## Ba3Ca3CdAu4 in Cm
GGA-PBEsol results
E_form: -0.6 eV per atom

## GdPd3B in Pm-3m
PBEsol+DMFT results
highest long-lived on-site d-electron moment in the paramagnetic (PM) phase: 0.029 Bohr magnetons
max. d-shell μ_inst: 0.791 Bohr magnetons
mass enhancement factor: 1.020

## ZnCdGe2P2As2 in C2, +4.5% shear strain between [010] and [100]
B1WC results
calculated direct gap E_g,dir: 1.082 eV

## lanthanum antimonide (LaSb) in P4/mmm
r²SCAN results
remark: doubtful
electronic DOS in a window of about ±0.2 eV centered on the Fermi energy: 0.408 states/eV per atom
mean Fermi speed: 3.580 10⁵ m/s

## TiPdNiAl in P-6m2
PET-OMat-S (machine-learned potential) results
elastic constant C44: 34.38 GPa
VRH Poisson's ratio: 0.348
aggregate compressional wave velocity V_P: 5.640 km/s
transverse acoustic velocity v_T in polycrystalline form: 2.721 km/s
θ_D^el: 371.5 K

## CdN3 in P21/c, at 12 GPa
HSE06+D3 results
length of lattice vector a: 3.090 angstrom
b-axis length: 11.52 angstrom
lattice constant c: 5.903 angstrom
mass density: 5.191 g/cm³
mean nearest-neighbour (NN) spacing: 1.434 angstrom
shortest Cd–X distance (X in the first shell): 2.262 angstrom

## Mn3PtN in P-4m2
MACE-MPA-0 (machine-learned potential) results
remark: doubtful
bulk modulus K: 152 GPa

## Pb2CdS3 in I4/mmm, +1% biaxial strain in the (110) plane
HSE results
atomic volume: 25 A^3/atom

## Cd2HfZrN4 in P2/m
HSE results
E_form: -0.8 eV per atom

## C2H6Cd in P21/c
optB88-vdW results
remark: doubtful: it includes the strain energy of another functional's geometry
E_form: 0.0 eV per atom

## Ba3Sc4O9 in R-3
r²SCAN results
atomic volume: 14 A^3/atom

## TiZnCd2 in P4/mmm
HSE results
atomic volume: 18 A^3/atom

## C2I4 in P21/c, under an applied pressure of 2 GPa
HSE06+D3 results
length of lattice vector a: 5.870 angstrom
b-axis length: 8.558 angstrom
lattice constant c: 8.086 angstrom
mass density: 5.004 g/cm³
mean nearest-neighbour (NN) spacing: 1.832 angstrom
average I-site bond length (first coordination sphere): 2.080 angstrom

## Ta2Ru in C2/m, uniaxial ε_[100] = +2.4%, ε_⊥ = 0
HSE results
calculated electronic band gap: 0.0 eV

## Sr2CdGeN in P21/m
HSE results
atomic volume: 25 A^3/atom

## Cd6InSb in I4/mmm
GGA-PBEsol results
remark: doubtful
electronic DOS in a window of about ±0.2 eV centered on the Fermi energy: 0.483 states/eV per atom